DFT results

r2SCAN gives C-type AlP3O9 [#9] a bulk modulus B of 70 GPa.
r2SCAN + spin-orbit coupling gives rhombohedral RbNbCl6 [#148] a spin splitting ΔE_VB of 0.00 meV, a valence-band spin-splitting constant of 0.00 eV Å, a spin-orbit-induced spin splitting in the conduction band of 0.00 meV and a coefficient α of the linear-in-k spin splitting in the conduction band of 0.00 eV Å.
r2SCAN gives SrMgSn [Pnma] a mean Bader charge on strontium atoms of 1.33 e, a mean Bader charge on magnesium atoms of 1.39 e and a mean Bader charge on tin atoms of -2.72 e.
r2SCAN+U+rVV10 predicts that Cs3RbMn2I8 [P-3m1] has a net magnetic moment μ of 0.0 μB/atom.